1. SeTe3Zr2, atomically thin sheet: HSE06 hybrid DFT (remark: doubtful: it includes the strain energy of another functional's geometry) mixing energy relative to isostructural ZrTe2 and ZrSe2 sheets 10.54 meV/atom
2. Zr2TeSe3, sheet: HSE06 hybrid DFT (remark: doubtful: it includes the strain energy of another functional's geometry) mixing energy relative to isostructural ZrTe2 and ZrSe2 sheets 16.52 meV/atom